SrCuPtSn$_2$ (space group I$\bar{4}$m2) by PBEsol (remark: without LO-TO splitting) => highest zone-center phonon 189 cm⁻¹
Sn$_5$CdS$_6$ (space group C2/m) by PBEsol (remark: without LO-TO splitting) => highest zone-center phonon 228 cm⁻¹
ZrAgGe$_2$ (space group P4/nmm) by r²SCAN (remark: without LO-TO splitting) => highest zone-center phonon 220 cm⁻¹
Sr2LuWO6 (space group C2/m), +2.25% shear strain between [100] and [010] by r²SCAN (remark: without LO-TO splitting) => highest zone-center phonon 811 cm⁻¹